Calculated properties

bare Ru(0001), reaction [C2H5S2]* + Ru(tmm)(CO)3 → [C2H5S2]Ru(tmm)(CO)2* + CO (Ru(tmm)(CO)3 = tricarbonyl(trimethylenemethane)ruthenium) at a full inhibitor layer of 1,2-ethanedithiol (bound by ethanedithiol → C2H5S2* + ½ H2; 3.2 per nm²), 1.57 nm² cell, gas at 10 Pa / transition-state theory on rev-vdW-DF2//r2SCAN+rVV10 (remark: not checked against measurements; a spectator ligand has slipped on or left its metal; from a constrained structure, not a true saddle; the top may be a constrained point on the way into the layer; with estimated vibrations) / log10 of the net rate per site in s⁻¹, ignoring competing reactions (150 °C): -14.7 / log10 of the net rate per site in s⁻¹, ignoring competing reactions (250 °C): -12.2 / log10 of the net rate per site in s⁻¹, ignoring competing reactions (350 °C): -10.5
bare Cu(111), reaction TiBr4 → TiBr3* + Br* at a full inhibitor layer of aniline (bound by aniline → C6H6N* + ½ H2; 5.4 per nm²), 1.48 nm² cell, gas at 10 Pa / transition-state theory on rev-vdW-DF2//r2SCAN+rVV10 (remark: not checked against measurements; a surface atom is drawn up, over an unknown barrier; from a constrained structure, not a true saddle; includes a rearrangement of the surface; the inhibitors move aside, over an unknown barrier; the top may be a constrained point on the way into the layer; the top of the way in, as none of the reaction's own was located; with estimated vibrations) / log10 of the reverse rate constant in s⁻¹ (400 °C): -5.2
non-crystalline Si3N4 with areal densities of 4.3 F and 4.3 NH per square nanometre, reaction N-H* + Ru(dmbd)(CO)3 → N-Ru(CO)3(dmbd·H)* (Ru(dmbd)(CO)3 = tricarbonyl(2,3-dimethylbutadiene)ruthenium), slab cell with a surface area of 1.16 nm² / optB88-vdW//r2SCAN+rVV10 (remark: not checked against measurements; its edge-sharing tetrahedra may be unusually reactive; one patch of a glass that a learned potential made; the slab has a lower form) / reaction energy (from the separated reactants to the adsorbed products): -0.31 eV
amorphous HfO2 surface bearing 6.7 OH groups per nm², reaction Hf(NMe2)4 → HfC8H24N4(H)* (in which the surface's O-H bond parts, with what it took from the surface in brackets; Hf(NMe2)4 = tetrakis(dimethylamido)hafnium) at a full inhibitor layer of p-toluidine (bound by toluidine + OH* → C7H8N* + H2O; 4.2 per nm²), less one molecule per cell,, slab cell with a surface area of 1.19 nm² / r2SCAN+rVV10 (remark: not checked against measurements; one patch of a glass that a learned potential made) / transition-state energy (relative to the separated reactants): -0.28 eV / activation barrier (from the adsorbed state): 0.67 eV / reaction energy (from the separated reactants to the adsorbed products): -0.86 eV
α-cristobalite SiO2(101) surface with 4.9 OCH3 groups per nm², reaction MoOCl4 → MoOCl4* (with its Mo=O added across a bond of the surface's Si, which opens), slab cell with a surface area of 1.63 nm² / optB88-vdW//r2SCAN+rVV10 (remark: not checked against measurements) / reaction energy (from the separated reactants to the adsorbed products): 0.81 eV
clean (110) facet of W, reaction MoO2Cl2 → MoO2Cl2* (between the inhibitors) at a full inhibitor layer of butanethiol (bound by BuSH → C4H9S* + ½ H2; 6.1 per nm²), less one molecule per cell,, surface cell area 1.48 nm², p = 10 Pa / transition-state theory on optB88-vdW//r2SCAN+rVV10 (remark: not checked against measurements; from a constrained structure, not a true saddle; the adsorbed precursor is ionized, so this holds only at about one per cell; the inhibitors move aside, over an unknown barrier; the reference layer relaxed to a lower form; the top may be a constrained point on the way into the layer; with estimated vibrations) / log10 of the net rate per site in s⁻¹, ignoring competing reactions (250 °C): 4.2 / log10 of the net rate per site in s⁻¹, ignoring competing reactions (400 °C): 3.9 / log10 of the net rate per site in s⁻¹, ignoring competing reactions (550 °C): 3.4
bare (100) face of TiN, reaction [C4H9S]* + Si2Cl6 → Cl* + [C4H9S]Si(SiCl3)Cl2 at a full inhibitor layer of butanethiol (bound by BuSH → C4H9S* + ½ H2; 5.6 per nm²), less one molecule per cell,, slab cell with a surface area of 1.78 nm² / r2SCAN+rVV10 (remark: not checked against measurements; the reference layer relaxed to a lower form) / transition-state energy (relative to the separated reactants): 1.72 eV / activation barrier (from the adsorbed state): 2.15 eV
amorphous Al2O3 surface bearing 7.2 OH groups per nm², MoCl5 adsorbed on a full inhibitor layer of (dimethylamino)dimethyl(3,3,3-trifluoropropyl)silane (bound by SiMe2(C2H4CF3)(NMe2) + H* → SiC5H10F3* + C2H7N; 1.8 per nm²), less one molecule per cell,, slab cell with a surface area of 1.11 nm² / optB88-vdW//r2SCAN+rVV10 (remark: not checked against measurements; one patch of a glass that a learned potential made; the slab has a lower form) / molecular adsorption energy (negative if bound): -2.22 eV
bare (100) face of TiC, reaction Mo(CO)6 → Mo(CO)5* + CO*, slab cell with a surface area of 1.21 nm² / rev-vdW-DF2//r2SCAN+rVV10 (remark: r2SCAN+rVV10 missed its lab check on barriers; the saddle may be that of another motion) / activation barrier (from the adsorbed state): 0.69 eV / transition-state energy (relative to the separated reactants): -0.49 eV
(2×1) oxygen-covered Mo(110) surface (½ ML in threefold sites), reaction Hf(NMe2)4 → C8H23HfN4* + H* (by C-H scission, on the surface's metal atoms; Hf(NMe2)4 = tetrakis(dimethylamido)hafnium) at a full inhibitor layer of butanethiol (bound by BuSH → C4H9S* + ½ H2; 5.0 per nm²), slab cell with a surface area of 1.82 nm² / r2SCAN+rVV10 (remark: an unconfirmed saddle; its electronic state is in doubt) / reacting C-H distance at the transition state: 2.25 Å / reacting H-Mo distance at the transition state: 1.77 Å / reacting C-Mo distance at the transition state: 3.59 Å
Si(100)-(2×1), with one H on each dimer atom, carrying the product of MoOCl4 → MoOCl3* + Cl* (opening one of the surface's Si-Si bonds), H2 adsorbed, 1.18 nm² cell, gas at 10 Pa / transition-state theory on HSE06-D3(BJ)//r2SCAN+rVV10 (remark: not checked against measurements; the precursor's own reaction is doubtful) / log10 of the equilibrium fractional coverage by the intact molecule, ignoring reactions (250 °C): -7.5
amorphous MoO3, OH coverage 4.1 nm⁻² (native MoOx model), reaction [C4H9O3P]H* + Ru(EtCp)2 → [C4H9O3P]Ru(EtCp)* + EtCpH (Ru(EtCp)2 = bis(ethylcyclopentadienyl)ruthenium) at a full inhibitor layer of butylphosphonic acid (bound by BuPO3H2 + OH* → PC4H10O3* + H2O; 3.4 per nm²), surface cell area 1.46 nm², p = 10 Pa / transition-state theory on HSE06-D3(BJ)//r2SCAN+rVV10 (remark: not checked against measurements; its electronic state is in doubt; may be too low, as electrons probably enter the slab's coarsely sampled conduction band; one patch of a glass that a learned potential made; with estimated vibrations) / Arrhenius activation energy of the reaction from the adsorbed state (250 °C): 2.51 eV / log10 of the rate constant of the reaction from the adsorbed state in s⁻¹ (250 °C): -10.3 / log10 of the forward rate per site in s⁻¹, ignoring the reverse reaction (250 °C): -20.5